{"compound": "Gd/F co-substituted polar orthorhombic HfO2, Gd at 3.12% of the cation sublattice and F at 1.56% of the anion sublattice", "system": "zero pressure, one Hf31GdO63F SQS", "method": "PBEsol", "remark": "not checked against measurements", "bulk modulus (Voigt–Reuss–Hill average) [GPa]": 217, "arithmetic mean of the Voigt and Reuss shear moduli [GPa]": 110}
{"compound": "Ta/N co-substituted polar orthorhombic HfO2, Ta at 3.12% of the cation sublattice and N at 1.56% of the anion sublattice", "system": "zero pressure, one Hf31TaO63N SQS", "method": "r2SCAN", "remark": "not checked against measurements", "bulk modulus (Voigt–Reuss–Hill average) [GPa]": 222, "arithmetic mean of the Voigt and Reuss shear moduli [GPa]": 118}
{"compound": "polar o-HfO2 co-doped on the cation sublattice with Gd (12.5%) and Ta (12.5%)", "system": "zero pressure, one Hf24Gd4Ta4O64 SQS", "method": "r2SCAN", "remark": "not checked against measurements", "bulk modulus (Voigt–Reuss–Hill average) [GPa]": 194, "arithmetic mean of the Voigt and Reuss shear moduli [GPa]": 104}
{"compound": "Sc-doped, O-deficient tetragonal Hf0.5Zr0.5O2 (P42/nmc) with Sc on 12.5% of cation sites and compensating vacancies on 3.12% of O sites", "system": "zero pressure, one Hf14Zr14Sc4O62 SQS", "method": "r²SCAN+rVV10", "remark": "not checked against measurements", "bulk modulus (Voigt–Reuss–Hill average) [GPa]": 189, "arithmetic mean of the Voigt and Reuss shear moduli [GPa]": 75}
{"compound": "polar orthorhombic (Pca21) HfO2 with Lu on 3.12% of the cation sites and Ta on 3.12% of the cation sites", "system": "stress-free, one quasi-random Hf30LuTaO64 cell", "method": "LDA", "remark": "not checked against measurements", "bulk modulus (Voigt–Reuss–Hill average) [GPa]": 236, "arithmetic mean of the Voigt and Reuss shear moduli [GPa]": 119}
{"compound": "Sc/F co-substituted polar orthorhombic HfO2, Sc at 6.25% of the cation sublattice and F at 3.12% of the anion sublattice", "system": "zero pressure, one Hf30Sc2O62F2 SQS", "method": "LDA", "remark": "not checked against measurements", "bulk modulus (Voigt–Reuss–Hill average) [GPa]": 234, "arithmetic mean of the Voigt and Reuss shear moduli [GPa]": 117}
{"compound": "orthorhombic Pca2_1 HfO2:Zr with Zr on 75% of cation sites and the dopants put into adjacent cation planes in turn, the planes normal to the polar phase's c axis", "system": "unstrained Zr24Hf8O64 supercell", "method": "PBEsol", "remark": "not checked against measurements", "bulk modulus (Voigt–Reuss–Hill average) [GPa]": 212, "arithmetic mean of the Voigt and Reuss shear moduli [GPa]": 106}
{"compound": "polar Pca2₁ phase of ZrO2 with 3.12 cat.% Mg and compensating vacancies on 1.56% of O sites", "system": "zero pressure, one Zr31MgO63 SQS", "method": "r2SCAN", "remark": "not checked against measurements", "bulk modulus (Voigt–Reuss–Hill average) [GPa]": 197, "arithmetic mean of the Voigt and Reuss shear moduli [GPa]": 99}